Computed values

La6Ge2SiSe3 in #12 by r²SCAN+rVV10 → stiffness matrix element C46 -10.0 GPa